Computed values

compound; space group; method; result
KTl5S3; P31m; r2SCAN+rVV10; formation energy from the elements -0.56 eV atom⁻¹
V5Si3C; P6_3/mcm; r²SCAN; net magnetization 0.00 μ_B/atom